| crystal | case | functional | remark | result |
|---|---|---|---|---|
| 180° DW on (10-10) in wurtzite-type Al0.833Lu0.167N | IDB*-type inversion domain wall (zigzag), one random occupation of a 216-site cell | r²SCAN on r²SCAN+rVV10 geometries | not checked against measurements | domain-wall energy 196 mJ/m²; mean domain-wall motion barrier (rigid planar wall, one step) 489 mJ/m² |
| 180° DW on (100) in o-ZrO2 (Pca21) | with the tetragonal pattern reversed and the polar layers in register, at -1% biaxial strain across the polar axis | DFT (r2SCAN) | not checked against measurements | domain-wall energy 211.2 mJ/m²; domain-wall migration barrier for a one-step move of the whole wall, oxygen crossing the cation plane 27.3 mJ/m²; polarization jump across the wall, with O passing through the cation plane 133.3 μC/cm2 |
| 180° DW on (11-20) in wurtzite-type ZnO | armchair inversion domain boundary | DFT (r2SCAN) | not checked against measurements | domain-wall energy 192.5 mJ/m²; Ea for one-step motion of the whole domain wall, per unit area 132.5 mJ/m²; ΔP (across the wall) 169.3 μC/cm2 |
| 180° DW on (100) in o-Hf0.5Zr0.5O2 (Pca21) | with the tetragonal pattern reversed and the polar layers in register, cations ordered in planes that alternate along c, at -3% biaxial strain across the polar axis | DFT (PBEsol) | not checked against measurements | domain-wall energy 105 mJ/m²; domain-wall migration barrier for a one-step move of the whole wall, oxygen crossing the cation plane 61.9 mJ/m²; polarization jump across the wall, with O passing through the cation plane 130.2 μC/cm2 |